At the r²SCAN on HSE06 geometries level, the vacancy–Y complex (V_N–Y_Al) in 2H-AlN (charge -1, spin 1, about Cs symmetry, nucleus: N with 4 Al at 1.87 to 1.94 Å, 3.56 Å from the atom with the most spin, mean of 2 alike) (remark: the ground state is unsure) shows a C_Q(¹⁴N) of -0.20 MHz and a local spin population from Voronoi analysis of 0.066 electrons. At the HSE06 hybrid DFT level, Be on B's site next to N on B's site in h-BN (P63/mmc) (at the measured lattice, charge 0, spin 1/2, about Cs symmetry, nucleus: N with 3 B at 1.43 to 1.44 Å, 2.89 Å from the atom with the most spin) (remark: the sign means little, as η is near 1) shows a C_Q(¹⁴N) of -0.20 MHz and a η of 0.95. At the r²SCAN on HSE06 geometries level, O on N's site next to a vacancy of N in wurtzite GaN (P63mc) (charge +1, spin 1/2, about Cs symmetry, nucleus: N with 4 Ga at 1.94 Å, 4.83 Å from the atom with the most spin, mean of 2 alike) shows a C_Q(¹⁴N) of 0.37 MHz and a local spin population from Voronoi analysis of 0.043 electrons. At the r²SCAN on HSE06 geometries level, the B–Al complex (B_Si–Al_Si) in Si2N2O (No. 36) (charge -1, spin 1/2, about C1 symmetry, nucleus: N with 1 B at 1.62 Å, 1 Si at 1.77 Å and 1 Al at 1.90 Å, with the most spin) shows a C_Q(¹⁴N) of 4.50 MHz and a local spin population from Voronoi analysis of 0.788 electrons. According to PBEsol on HSE06 geometries, the Zn–N complex (Zn_Sn–N_O) in tetragonal rutile SnO2 (charge 0, spin 1/2, about C1 symmetry, nucleus: N with 1 O at 1.34 Å and 2 Sn at 2.16 to 2.17 Å, part of the defect and with the most spin) (remark: the sign means little, as η is near 1) has a C_Q(¹⁴N) of 3.98 MHz. According to HSE06 hybrid DFT, the N–Al complex (N_Ge–Al_Ge) in Ge-I (at the measured lattice, charge -1, spin 1/2, about Cs symmetry, nucleus: N with 1 Al at 1.90 Å and 2 Ge at 1.94 to 1.95 Å, part of the defect, 2.87 Å from the atom with the most spin) (remark: this charge is never the stable one; the sign means little, as η is near 1) has a C_Q(¹⁴N) of -2.71 MHz and a η of 0.97. At the r²SCAN on HSE06 geometries level, the Ta–N complex (Ta_Hf–N_O) in HfZrO4 (No. 7) (polar orthorhombic phase, Hf and Zr in alternate (001) planes, charge -1, spin 1/2, on the O site with 2 Hf and 2 Zr at a mean 2.19 Å, about C1 symmetry, nucleus: N with 1 Ta at 2.03 Å, 2 Zr at 2.09 to 2.19 Å and 1 Hf at 2.21 Å, part of the defect, 2.03 Å from the atom with the most spin) shows a C_Q(¹⁴N) of 0.84 MHz and a local spin population from Voronoi analysis of 0.015 electrons. At the r²SCAN on HSE06 geometries level, Ir in an interstitial position in beta-Si3N4 (No. 176) (charge -2, spin 1/2, about C3h symmetry, nucleus: N with 3 Si at 1.73 to 1.75 Å, 5.42 Å from the atom with the most spin, mean of 6 alike) (remark: this charge is never the stable one) shows a C_Q(¹⁴N) of -2.38 MHz and a local spin population from Voronoi analysis of 0.002 electrons.